Task: estimate the LAK ΔSCF on r2SCAN geometries result for an O atom (neighbours Ga at 1.89 Å (which has 4 O), Zn at 2.04 Å (4 O), In at 2.19 Å (5 O), In at 2.36 Å (6 O)) in amorphous-phase InGaZnO4 (quenched structure 1, no defects) (remark: not checked against measurements; a learned potential made the glass).
Answer: O 1s core-level binding energy shift relative to the O average in the defect-free film 0.30 eV

Task: estimate the PBEsol ΔSCF on r2SCAN+rVV10 geometries result for an O atom (in C10H12HfLaO3; bonded to H, Hf and La) of the adsorbed product of the step Hf-O-H* + LaCp3 → Hf-O-La(C5H5)2* + CpH (earlier: HfCl4 binds at O-H and loses Cl as HCl, then H2O replaces the grafted group's Cl with OH, releasing HCl (three times)) on α-cristobalite SiO2(101) surface with 4.9 single silanol groups per nm² (adsorbate coverage of 0.61 per nm²) (remark: not checked against measurements; the product may have lower forms).
Answer: O 1s CLS relative to O coordinated to 2 H in an isolated H2O molecule -1.71 eV